Formula & Symmetry & Case & Method & Remark & Result & measured \\
\hline
thortveitite-type In2Si2O7(110) & - & 15.7 Å thin film & GGA-PBEsol & - & electron affinity χ 5.14 eV & - \\
LiBGeO4 & I-4 & (100) surface, 9.0 Å film & GGA-PBE & - & computed min. direct gap 3.407 eV & - \\
monoclinic InGaAlPAs2 & Cc, monoclinic & - & GGA-PBEsol & - & computed bandgap 0.90 eV & - \\
monoclinic BaTeO3 & P2_1/m, monoclinic & - & r²SCAN & doubtful: it includes the strain energy of another functional's geometry & heat of formation -2.15 eV/atom & - \\
trigonal TiSiC2(11-20) & P3m1, trigonal & 6.5 Å thin film & RPBE & - & E_vac − E_VBM 4.04 eV & - \\
Ga6Se3Te2S & - & two-dimensional (2D) nanosheet & WC & doubtful & electron affinity χ 3.63 eV & - \\
Hf3Ti2N5 & R-3m & - & LDA & - & D(E) averaged from about 0.4 eV below to about 0.4 eV above EF 0.372 states/eV per atom & - \\
CdHgTe2 & R3m & Au substituting for Hg, 1 in 7 & PET-OMat-S (machine-learned potential) & - & ΔE_sub 0.43 eV & - \\
dhcp Al(0001) & - & 4.7 Å thin film & GGA-PBEsol & - & electron work function 4.27 eV & Al (Fm-3m): work function = 4.2 eV (average value) \\
Pd4SiGe3 & Pm & - & MS2 & doubtful: it includes the strain energy of another functional's geometry & formation energy referenced to the Pnma phases of PdSi and PdGe 3.781 meV atom⁻¹ & - \\
rhombohedral CuGaTe2(11-20) & R-3m, rhombohedral & 4.0 Å thin film & r²SCAN & doubtful: it includes the strain energy of another functional's geometry & surface energy γ 0.08 J/m^2 & - \\
1T-SnSe2 & - & two-dimensional (2D) nanosheet, 4L & PBE+D3 & - & cleavage energy Ecl 0.32 J/m^2 & - \\
ferroelectric orthorhombic HfO2(100) & - & 10.4 Å thin film & GGA-PBE & - & E_vac − E_VBM 6.94 eV & - \\
Mg3H4O5 & P-3m1 & neutral H vacancy (site 1 of 2), 48-atom cell & rev-vdW-DF2 & - & average outward displacement of the defect's nearest neighbors 0.068 Å; largest displacement magnitude among host-lattice atoms 0.364 Å & - \\
hexagonal Rb3Cr2Cl9 & P6_3/mmc, hexagonal & rhenium incorporated on the chromium sublattice (Re_Cr), site fraction 1/4 & PET-OMat-S (machine-learned potential) & - & ΔE_sub 3.00 eV & - \\
orthorhombic HfTa2Si6 & C222, orthorhombic & - & r²SCAN & - & atomic volume 14.9 Å3/atom & - \\
monoclinic FeNiB2(010) & P2_1/m, monoclinic & 6.0 Å thin film & r²SCAN & doubtful & D(E) averaged from about 0.2 eV below to about 0.2 eV above EF 0.416 states/eV per atom & - \\
Cd2MnS3 & P3m1 & In substituting for Cd (site 2 of 2), 5.56% In & GGA-PBE & not the ground state & a-axis length 4.124 Å; unit-cell edge length c 10.06 Å; average of the 4 shortest interatomic distances from the doping site 2.530 Å; ΔV/V (per-atom volumes) 0.146 % & - \\
cubic Ag3Zn & Pm-3m, cubic & - & GGA-PBE & - & D(E) averaged from about 0.4 eV below to about 0.4 eV above EF 0.276 states/eV per atom & - \\
1T-PdTe2(10-10) & - & 17.5 Å thin film & r2SCAN+rVV10 & doubtful: it includes the strain energy of another functional's geometry & surface energy γ 0.61 J/m^2 & - \\
monoclinic Cd3Mg4ZnS5Se3 & Cm, monoclinic & - & PET-MAD-S 1.6 (machine-learned potential) & - & bulk modulus 56 GPa & - \\
orthorhombic NbWMo2Se8 & Pmm2, orthorhombic & antimony incorporated on the selenium sublattice (Sb_Se) (site 1 of 4), site fraction 1/16 & optB86b-vdW & - & D(E) averaged from about 0.4 eV below to about 0.4 eV above EF 0.300 states/eV per atom & - \\
Al5PAs3Sb & P1 & - & r2SCAN+D4 & - & computed largest energy gap near the Fermi level 1.133 eV; computed HOMO-LUMO gap 1.133 eV & - \\
tetragonal V2RuFe & P4/mmm, tetragonal & - & SevenNet-l3i5 (machine-learned potential) & - & C44 41.53 GPa; Hill-averaged Poisson ratio 0.410; polycrystalline longitudinal sound velocity 6.397 km s⁻¹; vt (polycrystal) 2.498 km s⁻¹; Debye temperature from elastic constants 360.8 K & - \\